Calculated properties

| Crystal | System | Method | Remark | Result |
|---|---|---|---|---|
| the reaction MoOBr* → MoBr* + O* on Mo/N-terminated β-Mo2N(001) | - | optB88-vdW//rev-vdW-DF2 | the same calculation in rev-vdW-DF2 missed its lab check | barrier height from the adsorbed reactant to the transition state 1.67 eV |
| clean (2 × 1) Si(001) surface | band of the wag of SiH2 bonded to Cl and Ge (one mode per cell) at the reacting site after the step SiH3Cl(g) → SiH2Cl* + H* (at the two atoms of one dimer (bare Si and bare Ge)), 2.4 nm² supercell | rev-vdW-DF2 | not checked against measurements; the product may have lower forms | IIR per cell (E ⊥ surface) 52 km/mol |
| amorphous-phase In2O3 | O atom (bonded to 3 In; 3.33 Å from the defect) at interstitial H (charge -1; as H on metal; nearest metals In at 1.9 Å, In at 2.8 Å, In at 2.8 Å, In at 3.1 Å and In at 3.5 Å) | DFT-r2SCAN | not checked against measurements; a learned potential made the glass; usually not the lowest form at this charge; without the cell's charged background, about 0.2 eV higher per unit of positive charge; with the core hole its sign may differ | initial-state contribution to the O 1s binding energy shift from the average over O atoms in the defect-free film 0.25 eV; O 1s binding energy shift in the initial-state approximation, relative to the same atom without the defect 0.04 eV |
| atomic H adsorbed on Si-terminated NbSi2(10-12) precovered with 6.5 Br per nm² | 1.53 nm² cell | r²SCAN+rVV10//rev-vdW-DF2 | the same calculation in rev-vdW-DF2 missed its lab check on clean surfaces; the surface itself rearranges | formation energy with H2(g) as the reference state -0.29 eV; E_ads − E_ads(clean surface), positive if weaker 0.25 eV |